Computed values

Formula	Space group	Case	Functional	Result
BaPtGa3	-	(100) film, about 11 Å thick, with Al for the outermost Ga	hybrid DFT (HSE06)	vacuum work function 3.63 eV
V3Ag2SbS6	P31m	P substituting for S (3-fold site), 1 in 18	r²SCAN-L	density of states within about 0.4 eV of the Fermi energy 0.610 states/eV per atom
ordered Mg0.5Cd0.5S	Cm, No. 8	-	HSEsol	computed electronic band gap 3.00 eV
(110) RuFe2Al3 surface	P4/mmm, No. 123	8.2 Å thin film	SevenNet-l3i5 (machine-learned potential)	surface formation energy 1.93 J m-2